Simulation summary

[DFT-PBE] t-zirconium dioxide: calculated energy gap = 4.04 eV; vs measured: band gap 5.8 eV (tetragonal)